1. Hf2CrIn (P4/mmm), neutral O interstitial, 32-atom cell, from the pure elements: SCAN (remark: doubtful: it includes the strain energy of another functional's geometry) formation energy -2.37 eV
2. PtAuBi6 (C2/m), neutral Pt-site vacancy (VPt), 32-atom supercell, elemental reference states: HSE (remark: doubtful: it includes the strain energy of another functional's geometry) formation energy 1.32 eV
3. CdHg3Zn2S6 (Cm), neutral Hg vacancy (site 1 of 3), 36-atom cell, from the pure elements: TM (remark: doubtful: it includes the strain energy of another functional's geometry) formation energy 2.05 eV
4. In5Al2Sb7 (P1), neutral In-site vacancy (VIn) (site 3 of 3), 42-atom supercell, elemental reference states: HSE (remark: doubtful: it includes the strain energy of another functional's geometry) formation energy 3.35 eV